{"formula": "proton-transfer transition state of the gas-phase ligand exchange WF₆ + (CH₃)₃CNH₂ → W((CH₃)₃CNH)F₅ + HF", "case": "on the singlet surface", "xc": "ωB97X-D3(BJ)", "absolute value of the imaginary frequency [1/cm]": 223, "q_Hirshfeld (first reactant fragment) [e]": -0.14}
{"formula": "copper cluster (n = 4) on a bare ZrN(100) substrate", "case": "unreacted with the surface", "xc": "GGA-PBEsol", "remark": "the same calculation in r2SCAN+rVV10 missed its lab check; the flat form isn't level", "energy of the heaped or upright form less the flat-lying form [eV]": 0.89}
{"formula": "adsorbed CH₃CH₂CH₃ on Al-terminated Al₃Ti(110)", "xc": "rev-vdW-DF2", "ΔZPE_ads [eV]": 0.01, "sum of net atomic Bader charges over the adsorbate [e]": -0.06, "Δφ on adsorption at 1.4 nm² per adsorbate [eV]": -0.06, "highest adsorbate normal-mode frequency (harmonic approximation) [1/cm]": 2996}
{"formula": "Ga₂O₃ in the amorphous state", "case": "Ga atom (neighbours O at 1.85, 1.88, 1.90 and 1.97 Å; nearest metal Ga at 2.71 Å; 1.87 Å from the defect) at an O vacancy (charge +1; the missing O was bonded to 3 Ga; nearest metals Ga at 1.8 Å, Ga at 1.9 Å, Ga at 2.6 Å, Ga at 3.1 Å and Ga at 3.5 Å)", "xc": "HSE06 on r2SCAN geometries", "remark": "not checked against measurements; a learned potential made the glass; this method's Ga and In couplings were 30 to 70% too small in two measured radicals; the isotropic part lacks core polarization; this form is never the stable one in HSE06", "⁶⁹Ga isotropic hyperfine coupling constant [MHz]": 315, "smallest-magnitude principal value of the ⁶⁹Ga hyperfine tensor [MHz]": 294, "gallium-69 principal hyperfine parameter A of intermediate magnitude [MHz]": 297, "largest-magnitude principal value of the ⁶⁹Ga hyperfine tensor [MHz]": 355}
{"formula": "solid Ga(py)Cl3", "case": "molecular crystal, SG P21/c, 4 f.u./primitive cell", "xc": "rev-vdW-DF2", "density [g/cm³]": 1.904, "lattice constant along the unique axis [Å]": 15.899}
{"formula": "CHNH₂(a) → NH₂(a) + CH(a), NiAl(110), Al/Ni termination", "xc": "rev-vdW-DF2", "transition-state C–N bond length for the bond being broken [Å]": 2.18, "TS imaginary mode frequency with a frozen slab (absolute value) [1/cm]": 288, "net Bader charge on the adsorbate in the activated complex [e]": -1.27, "change in forward activation energy on including zero-point energy [eV]": -0.13}
{"formula": "rhombohedral B₁₃C₂", "xc": "rev-vdW-DF2", "remark": "not checked against measurements", "ΔHf(298 K), harmonic approximation [eV atom⁻¹]": -0.091}
{"formula": "conversion of the ring species cyclo[CCH(O)CHCHCHCH]* to cyclo[CCH(O)CCHCHCH]* with release of H* onto Mo(111)", "xc": "harmonic transition-state theory on r2SCAN+rVV10//rev-vdW-DF2", "remark": "the same calculation in rev-vdW-DF2 missed its lab check on barriers", "log10 k_fwd (s⁻¹) at 200 °C": 4.6, "log10 k_fwd (s⁻¹) at 300 °C": 6.1, "log10 k_fwd (s⁻¹) at 400 °C": 7.2, "common logarithm of the rate constant of the back reaction in s⁻¹ per site, at 300 °C and unit coverages": 3.3}
{"formula": "reaction Ru(CH3C(O)CHC(CH2)O)(acac)2* → Ru(acac)2* + CH3C(O)CHC(CH2)O* on Ru(0001)", "case": "acac: acetylacetonate", "xc": "optB88-vdW//rev-vdW-DF2", "remark": "the same calculation in rev-vdW-DF2 missed its lab check; close to its periodic image, so may depend on the cell's size; the barrier may be too low, as DFT didn't follow the whole path", "activation barrier relative to the adsorbed reactant [eV]": 0.57}
{"formula": "Sr-doped monoclinic Hf₀.₅Zr₀.₅O₂ (P21/c) with Sr on 3.12% of cation sites and charge-compensating vacancies on 1.56% of O sites", "case": "in-plane lattice fixed to the polar phase's (001) plane at +3% biaxial strain, most stable orientation of this phase, one Zr₁₆Hf₁₅SrO₆₃ special quasirandom structure", "xc": "LDA", "remark": "not checked against measurements", "shortest cell edge in the pseudocubic setting [Å]": 5.065, "intermediate pseudocubic lattice parameter [Å]": 5.153, "length of the longest pseudocubic cell edge [Å]": 5.364}
{"formula": "Ba-alloyed SrTiO₃ perovskite with 3 Ba on the Sr sublattice per 4 formula units", "case": "lowest arrangement found, (001) film clamped to the lattice of SrRuO3, space group P4mm", "xc": "GGA-PBEsol", "remark": "not checked against measurements; for one orientation of the dopants", "energy of the strained cell relative to the stress-free cell [meV per formula unit]": 17.6, "mean in-plane stress (positive for tension) [GPa]": -3.3, "applied in-plane strain ε∥ (biaxial, tensile > 0) [%]": -1.65}
{"formula": "second intermediate in the aqueous cleavage of the Si-H bond of Si(GeH3)3-H (a cluster model of SiGe) by OH⁻", "case": "3 further explicit waters, etchant at 1 mol/L, associative path; at this point: with the bond broken and a new group on the center", "xc": "ωB97M-V/SMD//B3LYP-D4", "charge of the central Si in Knizia's intrinsic atomic orbital scheme [e]": 0.63, "q_IAO(leaving H) [e]": -0.50, "Si–O Wiberg index for the newly created bond": 0.79}
{"formula": "MoP", "sg": "P6̄m2", "case": "r2SCAN-relaxed structure", "xc": "HSE06 + Boltzmann transport with a constant mean free path", "remark": "the same calculation in r2SCAN missed its lab check; the mean Hall coefficient's sign depends on the scattering that is assumed", "low-field Hall coefficient R0 for H ∥ a at T = 295 K [×10⁻¹⁰ m³/C]": 1.72, "295 K low-field ordinary Hall coefficient (B along c, electrons negative, holes positive) [×10⁻¹⁰ m³/C]": -2.42, "ordinary Hall coefficient R0 in the weak-field limit at 295 K, averaged over directions (negative for electron-like carriers) [×10⁻¹⁰ m³/C]": 0.340}
{"formula": "zinc-blende ZnSe", "case": "Au substituting for Zn (Au(Zn))", "xc": "DD-RSH-CAM", "remark": "a charge may not be stable; this method missed its lab check", "highest stable charge state [e]": 1, "lowest stable charge state [e]": -1}
{"formula": "yttrium- and scandium-doped Pca2_1 HfO₂ with the two dopants on 6.25% and 6.25% of the cation sites respectively and 3.12% of the O sites vacant for charge compensation", "case": "at zero stress, single quasirandom Hf₂₈Y₂Sc₂O₆₂ supercell without domain walls, tensor axes: 1 long axis, 3 along P (P = 0 in fluorite)", "xc": "r2SCAN+rVV10", "remark": "not checked against measurements", "elastic constant C11 [GPa]": 378, "elastic constant C22 [GPa]": 386, "elastic constant C33 [GPa]": 394, "elastic constant C23 [GPa]": 132, "elastic constant C13 [GPa]": 122, "elastic constant C12 [GPa]": 151}
{"formula": "Cu", "sg": "Fm3̄m", "case": "twinned slab bounded by two (111) twin boundaries three interplanar spacings apart, for the pair of bounding faces", "xc": "r²SCAN", "remark": "rough", "expansion normal to the fault plane [Å]": 0.01}